Calculated properties

Compound; Space group; System; Theory; Remark; Result
ZrTi2V2N5; Immm; +1% biaxial strain in the (001) plane; DFT (PBE); -; mean atomic volume 10 Å^3/atom
CuAu-ordered AlGaAs2; P-4m2; -; DFT (PBEsol); -; "volumetric mass density 4.450 g/cm^3; mean NN distance 2.461 Å; a-axis lattice constant 4.025 Å; c lattice constant 5.678 Å; shortest Ga nearest-neighbor distance 2.467 Å"
ZrCuPb; P63/mmc; +2.4% biaxial strain in the (0001) plane, other dimensions held; rev-vdW-DF2; -; electronic density of states near the Fermi level (within about 0.2 eV) 0.426 states/eV per atom
Bi₄O₄SeTe; Cmmm, orthorhombic; -; LAK; doubtful: it includes the strain energy of another functional's geometry; formation enthalpy -1.0 eV per atom
lead zirconium niobium oxide Pb₂ZrNbO₆; Fm3̄m, cubic; -; DFT (PBEsol); -; "volumetric mass density 8.423 g/cm^3; mean NN distance 2.189 Å; a-axis lattice constant 8.182 Å; ⟨dNN⟩ (Nb site, 6-fold coordination) 2.001 Å"
Mo2RuCo; P3m1; -; r2SCAN meta-GGA; -; "electronic density of states near the Fermi level (within about 0.2 eV) 0.811 states/eV per atom; mean Fermi speed 4.061 10⁵ m/s; DOS spin polarization near EF -12.89 %; largest local spin magnetic moment μ_spin 1.559 Bohr magnetons"
CIn₂Pt₁₀S; Pmmm, orthorhombic; -; SevenNet-l3i5 (machine-learned potential); without LO-TO splitting; ω_max(Γ) 264 cm-1
nickel zinc germanide Ni₃Zn₃Ge₂; Pmm2, orthorhombic; -; r2SCAN+rVV10; -; mean atomic volume 13 Å^3/atom